First-principles data

[PBE+D3] BiSbTe3 (P2/m), sheet, thickness 1 layer: electron affinity (EA) = 4.1 eV
[rev-vdW-DF2] C (R-3m), sheet, N = 5 layers: electron affinity (EA) = 4.5 eV [experimental value: C (graphene, P6/mmm): electron affinity = 4.6 eV (monolayer)]
[DFT (LDA)] AgGaSbCl(11-20) (R3m), 6.5-Å-thick slab: electron affinity (EA) = 4.5 eV
[revPBE] Ga2PAs (P3m1), (11-20) surface, 5.9 Å film: electron affinity (EA) = 4.3 eV